Simulation summary

crystal  symmetry  system  method  remark  defect formation energy [eV]
CaLa₂Pt₂  P4/mbm, No. 127  neutral native Pt interstitial, 30 atoms per supercell, pure elements as reference  PBEsol  -  -0.2
Fe₆GeSi  P4/mmm, No. 123  neutral Ge monovacancy, 32 atoms per supercell, pure elements as reference  SCAN+rVV10  doubtful: it includes the strain energy of another functional's geometry  2.1
Ti₅Si₃O  P6₃/mcm, No. 193  neutral O monovacancy, 36 atoms per supercell, pure elements as reference  r2SCAN  -  5.0
Fe₁₂B₅Si  Immm, No. 71  neutral B antisite on the Fe site (14-fold site), 36 atoms per supercell, pure elements as reference  r2SCAN+rVV10  doubtful: it includes the strain energy of another functional's geometry  2.4
Y₄GaTeSe₂  P2/m, No. 10  neutral Te monovacancy, 32 atoms per supercell, pure elements as reference  r2SCAN  -  3.8
MgAg₈Sn₂  P1̄, No. 2  neutral Ag monovacancy (site 1 of 4), 33 atoms per supercell, pure elements as reference  LDA  doubtful: it includes the strain energy of another functional's geometry  0.8
LaRhGa  P4/nmm, No. 129  neutral La monovacancy, 24 atoms per supercell, pure elements as reference  HSE06  doubtful: it includes the strain energy of another functional's geometry  3.1
Al₈P₇As  Amm2, No. 38  neutral native As interstitial, 32 atoms per supercell, pure elements as reference  MACE-MPA-0+D3(BJ) (machine-learned potential)  -  3.4
InAl₃P₃Sb  R3m, No. 160  neutral Al monovacancy (next to 1 P and 3 Sb), 32 atoms per supercell, pure elements as reference  MS1  doubtful  2.5
Pb₆S₂SeTe₃  C2, No. 5  neutral Te monovacancy (site 1 of 3), 36 atoms per supercell, pure elements as reference  r2SCAN+rVV10  doubtful: it includes the strain energy of another functional's geometry  2.4
LaIrRhSnP  P4/nmm, No. 129  neutral La monovacancy, 30 atoms per supercell, pure elements as reference  OFR2  doubtful: it includes the strain energy of another functional's geometry  4.8
CsCaP  P4/nmm, No. 129  neutral P monovacancy, 48 atoms per supercell, pure elements as reference  BEEF-vdW  doubtful: it includes the strain energy of another functional's geometry  3.9